| Crystal | Symmetry | Theory | Compression modulus [GPa] |
|---|---|---|---|
| indium gallium nitride (In5Ga2N7) | R3m, #160 | PET-MAD-S 1.6+D3(BJ) (machine-learned potential) | 151 |
| In4AlP4Sb | I-4, #82 | PBEsol | 65 |
| CoNiAl2 | P21 | MACE-MPA-0 (machine-learned potential) | 156 |
| In3PSb2 | Imm2, #44 | PET-OMat-S (machine-learned potential) | 43 |
| intermetallic W2Mo5 | C2/m, #12 | EAM (force field) | 293 |
| ordered Ta0.25Nb0.75Ru | Cmmm, #65 | PBEsol | 259 |
| InAl2PAs2 | Cm, #8 | PBEsol | 71 |
| GaAlB3N5 | R3m, #160 | PET-OMat-S (machine-learned potential) | 255 |